DFT results

formula  space group  theory  density of states within about 0.2 eV of the Fermi level [states/eV per atom]
TaSbS2  P-6m2  DFT-PBE  0.314